Calculated properties

TASK run on an O vacancy near the interface of SiO2 on 4H-SiC(1-100), 2.6 Å into the amorphous SiO2 from interface 2, at a site bonded to 2 Si (remark: one site in one model; a metastable level in HSE06; the same calculation in HSE06 missed its lab check) finished: E(+2/+1) − EV in terms of the 4H-SiC valence band edge = 0.07 eV